Calculated properties

With r2SCAN with semicore states, we obtain for an In atom (bonded to 6 O at 2.05 to 2.41 Å) in amorphous In-Zn oxide (In:Zn = 1:1) (defect-free, quenched sample 1) (remark: such values missed their lab check, which had only other elements; a learned potential made the glass) a ¹¹⁵In NMR quadrupolar coupling parameter C_Q of 350 MHz.